Calculated properties

compound & symmetry & theory & ΔE_f [eV per atom] \\
\hline
trigonal HfMn3 & P3m1, trigonal & DFT-r2SCAN & -0.11 \\
orthorhombic Ca4Al3Ge & Pmm2, orthorhombic & DFT-r2SCAN & -0.40 \\
tetragonal La2Ir4ZnSi3 & P-4m2, tetragonal & DFT-r2SCAN & -1.00 \\
15R-BaMnO3 & - & r2SCAN+U & -2.54 \\